Interstitial Al in wurtzite GaN in P63mc (charge +1, no free-carrier scattering, 1e20 defects/cm³) was studied in r²SCAN + T-matrix and Boltzmann transport (remark: this method missed its lab check on dopants that give free carriers; the defect's scattering is probably a little low), where its average inverse relaxation time for phonon-defect scattering at 1 THz equals 0.31 ns⁻¹, its average inverse relaxation time for phonon-defect scattering at 1.5 THz equals 6.5 ns⁻¹, its average inverse relaxation time for phonon-defect scattering at 2 THz equals 230 ns⁻¹, its average inverse relaxation time for phonon-defect scattering at 3 THz equals 17 ns⁻¹, its average inverse relaxation time for phonon-defect scattering at 4 THz equals 83 ns⁻¹ and its average inverse relaxation time for phonon-defect scattering at 6 THz equals 99 ns⁻¹.